First-principles data

| Compound | Space group | Case | Method | Result |
|---|---|---|---|---|
| Ni<sub>5</sub>Al | Pmmn, no. 59 | (001) surface, 9.9 Å slab | r²SCAN | density of states N(E) averaged over approximately E<sub>F</sub> ± 0.2 eV 0.886 states/eV per atom; spin polarization around the Fermi energy -53.90 %; largest local magnetic moment (spin contribution) 0.737 Bohr magnetons |
| Ta2VRu5 | Pbam | (100) surface, 10.7 Å film | r2SCAN+SOC | density of states N(E) averaged over approximately E<sub>F</sub> ± 0.2 eV 0.677 states/eV per atom |
| AgSn | I4/m, no. 87 | (110) surface, 15.0 Å slab | r2SCAN+D3(BJ) | density of states N(E) averaged over approximately E<sub>F</sub> ± 0.2 eV 0.373 states/eV per atom |
| RhCu | I4<sub>1</sub>/amd, no. 141 | (100) surface, 11.1 Å slab | GGA-PBEsol | density of states N(E) averaged over approximately E<sub>F</sub> ± 0.2 eV 1.284 states/eV per atom |
| Co<sub>3</sub>Ga | - | film with its surfaces parallel to the (100) planes, thickness ≈ 7 Å, Al substituted for the outermost Ga | r²SCAN | density of states N(E) averaged over approximately E<sub>F</sub> ± 0.2 eV 0.503 states/eV per atom; spin polarization around the Fermi energy -30.96 %; largest local magnetic moment (spin contribution) 1.931 Bohr magnetons |
| Ta<sub>6</sub>CrRu | I4/mmm, no. 139 | (100) surface, 11.2 Å slab | GGA-PBEsol | density of states N(E) averaged over approximately E<sub>F</sub> ± 0.2 eV 0.930 states/eV per atom |
| Nb<sub>2</sub>Ru | - | film with its surfaces parallel to the (001) planes, thickness ≈ 10 Å, V substituted for the outermost Nb | PBEsol+SOC | density of states N(E) averaged over approximately E<sub>F</sub> ± 0.2 eV 1.175 states/eV per atom; largest local magnetic moment (spin contribution) 1.837 Bohr magnetons; largest absolute orbital contribution to an atom's magnetic moment 0.014 Bohr magnetons |
| Nb<sub>2</sub>FePd | P4/mmm, no. 123 | (110) surface, 4.0 Å slab | HSE | density of states N(E) averaged over approximately E<sub>F</sub> ± 0.2 eV 0.654 states/eV per atom |